First-principles data

compound, symmetry, case, theory, strain energy per atom [meV/atom], mean in-plane stress (negative in compression) [GPa]
ordered In₀.₅Ga₀.₅SeI, Cm, +1.5% (010) biaxial strain, r2SCAN+D3(BJ), 1.290, 0.386
MgC₂, P4₂/mnm, +1.6% (110) biaxial strain, DFT (PBEsol), 3.488, 2.952
PoGa2S4, I4/m, "+3.6% biaxial strain in the (001) plane, other dimensions held", DFT (r2SCAN), 7.117, 1.161
YBi₃O₄Se₂, Amm2, "+1% biaxial strain parallel to (001), zero out-of-plane strain", DFT (r2SCAN), 2.829, 2.379